| formula | space group | system | method | remark | result |
|---|---|---|---|---|---|
| Pb$_4$SeS$_3$ | - | two-dimensional (2D) nanosheet | HSE06 | doubtful | ionization energy 7.3 eV |
| GaAlSb$_2$ | R3m, #160 | Cd$_\text{Ga}$, 1 in every 7 substituted | PBE | - | lattice constant a 4.406 Å; lattice constant c 21.73 Å; mean distance from the doped site to its 4 nearest neighbours 2.806 Å; change in volume per atom 1.024 % |
| NbSiC$_2$ | P3m1, #156 | Ta$_\text{Nb}$ (site 2 of 2), 1 in every 8 substituted | LDA | doubtful: it includes the strain energy of another functional's geometry | substitution energy -0.3 eV |
| Hf$_2$ZrS$_4$Te$_2$ | C2/m, #12 | - | r2SCAN | doubtful | mean electron mass 0.66 m_e |
| Fe$_4$AsP | P4mm, #99 | Sn$_\text{As}$, 1 in every 4 substituted | PBE | not the ground state | lattice constant a 3.590 Å; lattice constant c 5.828 Å; mean distance from the doped site to its 9 nearest neighbours 2.609 Å; change in volume per atom 2.563 % |
| SiGe | P3m1 | - | PBE | - | lattice constant a 3.969 Å; lattice constant c 9.715 Å; density 3.785 g/cm³; mean distance to the nearest neighbour 2.411 Å; shortest distance between two atoms other than H 2.370 Å |
| GeBiInTe$_4$ | R3m, #160 | two-dimensional (2D) nanosheet, thickness 1 layer | rev-vdW-DF2 | - | energy of formation -0.1 eV/atom |
| HfSn$_3$S$_8$ | P$\bar{3}$m1, #164 | two-dimensional (2D) nanosheet, thickness of 3 layers | HSE06@PBE | - | calculated smallest direct gap 1.845 eV |